Computed values

Crystal  Space group  Case  Functional  Longest distance from Te to its first shell of neighbours [Å]  Change in volume [%]
Ge2Se3Sn4Te3  P2/m  at 1 GPa  DFT-r2SCAN  3.151  -1.891